First-principles data

tetragonal AgTe₂Tm was studied in r2SCAN meta-GGA (remark: 4f moments left out), where its net spin moment equals 0.00 Bohr magnetons per atom.